{"formula": "Ga4Al2P5As", "sg": "Pmm2", "case": "-1.5% uniaxial strain along [010], other dimensions held", "xc": "PBE0@PBE", "computed band-gap energy [eV]": 2.6}
{"formula": "NaCl-type MnTe", "case": "constrained to the CrTe lattice", "xc": "PBE", "magnetic moment [Bohr magnetons per atom]": 2.2}